Calculated properties

rhombohedral Pb2RuCaO6 (R-3), +4.5% uniaxial deformation along [1-100] by DFT-HSE06 → net magnetic moment μ 0.20 Bohr magnetons per atom
tetragonal Fe2WCSn (P4/mmm) by r2SCAN+rVV10 → net magnetic moment μ 0.79 Bohr magnetons per atom
tetragonal Pt2USi2 (I4/mmm) by optB88-vdW+SOC → net magnetic moment μ 0.00 Bohr magnetons per atom
trigonal Pt2Co4Fe2Mn (P3m1), +2% (0001) biaxial strain, out-of-plane dimension fixed by DFT-r2SCAN → net magnetic moment μ 1.93 Bohr magnetons per atom